{"formula": "Na2InBi", "sg": "Fm-3m", "xc": "r2SCAN", "ρ_calc [g/cm3]": 5.59, "atomisation energy per atom [eV/atom]": 2.03, "density of states at the Fermi level [per eV per atom]": 0.01}
{"formula": "NiAs2O6", "sg": "P-31m", "xc": "PBE", "E_form [eV/atom]": -1.0}
{"formula": "KLiBeF4", "sg": "P6_3", "xc": "HSE06", "calculated energy gap [eV]": 9.2}
{"formula": "CsNO2", "sg": "Imm2", "measured": "CsNO2 (cubic, Pm-3m): formation enthalpy -369.4 kJ/mol (298 K)", "xc": "r²SCAN+rVV10", "E_form [eV/atom]": -1.0}